{"compound": "free-standing (101) slab of polar orthorhombic (Pca21) Hf₀.₅Zr₀.₅O₂ with 8 cation layers", "system": "polar axis c, Hf and Zr in alternate planes, with 1 × (O replaced by N on the positive face and H⁺ added on the negative face) per 37 Å² cell", "method": "HSE06 on r2SCAN+rVV10 geometries", "remark": "not checked against measurements; sensitive to the arrangement of H; the k-mesh can miss a band edge", "ionisation energy (polarization's positive face) [eV]": 6.71, "ionisation energy (polarization's negative face) [eV]": 6.24, "electron affinity (polarization's positive face) [eV]": 1.84, "electron affinity (polarization's negative face) [eV]": 1.38, "theoretical band gap (counting any surface states) [eV]": 4.9}